Cd3SrO4 (No. 221)
functional: HSE06
enthalpy of formation: -1.44 eV/atom

Zn5S3Te2 (No. 44)
functional: revTPSS
remark: doubtful: it includes the strain energy of another functional's geometry
enthalpy of formation: -0.54 eV/atom

Cd3PBrI2 (No. 6)
functional: r²SCAN
enthalpy of formation: -0.70 eV/atom

Co3NCl2I (No. 6)
functional: rVV10
remark: doubtful
enthalpy of formation: -0.30 eV/atom

VTiB4 (No. 191)
functional: AM05
remark: doubtful: it includes the strain energy of another functional's geometry
enthalpy of formation: -0.99 eV/atom

Zr5TiO6 (P-6)
functional: HSE06
enthalpy of formation: -2.75 eV/atom

Au7Pd2 (No. 162)
functional: LDA
enthalpy of formation: -0.04 eV/atom

SnNi5 (No. 12)
functional: PBEsol
enthalpy of formation: -0.10 eV/atom

Al2InSb3 (No. 44)
functional: r²SCAN
enthalpy of formation: -0.26 eV/atom

RuSi2 (No. 140)
functional: r2SCAN+rVV10
enthalpy of formation: -0.27 eV/atom
expt.: RuSi2 (phase not stated): formation enthalpy = -16 kcal/mol (298 K)

Sc3Te2S2 (No. 12)
functional: HSE06
enthalpy of formation: -1.78 eV/atom

CsCaCO3F (P-6m2)
functional: SevenNet-l3i5 (machine-learned potential)
enthalpy of formation: -2.40 eV/atom

HgCd2SeTe2 (No. 5)
functional: PET-OMAD-S (machine-learned potential)
enthalpy of formation: -0.28 eV/atom

W3NbS8 (No. 12)
functional: rVV10
enthalpy of formation: -0.75 eV/atom

LuSbI6 (No. 5)
functional: HSE06+D3(BJ)
enthalpy of formation: -1.30 eV/atom

Ga12Mn (No. 204)
functional: HSE06
remark: doubtful
enthalpy of formation: 0.01 eV/atom